With ωB97X-D3(BJ), we obtain for gaseous Ga(SiCl3)Cl2⁺ (doublet, cation of: dichloro(trichlorosilyl)gallium) a Hirshfeld charge on the Ga atom of 0.55 e, a Hirshfeld charge on the trichlorosilyl ligand of 0.53 e, a Hirshfeld charge on each lone Cl on the central Ga of -0.04 e, a Hirshfeld spin population on the Ga atom of 0.23, a Hirshfeld spin population on the trichlorosilyl ligand of 0.56 and a Hirshfeld spin population on each lone Cl on the central Ga of 0.1.
Calculations on the elementary step CCHCHCHC* + * → CCHCHCC* + H* on Rh(211) with harmonic transition-state theory on rev-vdW-DF2 (remark: this method missed its lab check on barriers) yield a log10 of the forward rate constant in s⁻¹ (200 °C) of 3.8, a log10 of the forward rate constant in s⁻¹ (300 °C) of 5.5, a log10 of the forward rate constant in s⁻¹ (400 °C) of 6.7 and a log10 of the backward rate constant in s⁻¹ (300 °C, per site at unit coverages) of 7.5.
With r2SCAN, we obtain for the point defect Sb$_\text{Zn}$ in GaInO$_4$Zn (R3m, No. 160) (ordered approximant, net defect charge +3 e) a displacement of Sb from the lattice site of 0.09 Å.
Calculations on the dissociation of adsorbed C$_2$H$_4$ into adsorbed CH$_2$CH and H on Si/Ti-terminated C54 TiSi$_2$(131) (a < b < c setting) with RPBE//rev-vdW-DF2 (remark: not checked against measurements) yield a reaction energy (each species adsorbed separately) of 0.16 eV.